Crystal & Symmetry & Method & Mean Bader basin volume (Rb) [Å³] & Mean Bader basin volume (Au) [Å³] & Mean Bader basin volume (Po) [Å³] \\
\hline
AuRbPo & Pmma & r2SCAN+rVV10 & 29.8 & 32.1 & 49.3 \\